Computed values

crystal  symmetry  functional  calculated smallest direct band-gap energy E_g,dir [eV]
O3-NaCoO2  R-3m  HSE06  4.23
hexagonal barium diiodide  -  HSE06  3.88
MgMn2SeF4  P-4m2  r²SCAN+U  3.23
K4CdP2 (potassium cadmium phosphide)  #166  HSE06  1.62